First-principles data

formula, space group, case, method, remark, ¹⁷O A-tensor eigenvalue of smallest magnitude [MHz], ¹⁷O HFC principal value Aii (second largest in magnitude) [MHz], oxygen-17 hyperfine interaction tensor eigenvalue farthest from zero [MHz], core contribution to the ¹⁷O Fermi contact term [MHz]
monoclinic HfO2, P21/c, "Os on Hf's site, charge -3, spin 1/2, about C1 symmetry, nucleus: O with 1 Os at 2.08 Å and 3 Hf at 2.10 to 2.22 Å, 2.08 Å from the atom with the most spin", DFT-HSE06, this charge is never the stable one, 2.40, -4.27, 5.50, 0.45
HfZrO4, Pc, "Al on Hf's site next to Sc on Hf's site, polar orthorhombic phase, Hf and Zr in alternate (001) planes, charge -1, spin 1/2, about C1 symmetry, nucleus: O with 1 Al at 1.99 Å, 1 Hf at 2.05 Å and 1 Zr at 2.19 Å, 2.33 Å from the atom with the most spin", DFT-HSE06, this charge is never the stable one, -11.9, -12.6, -105, 26.3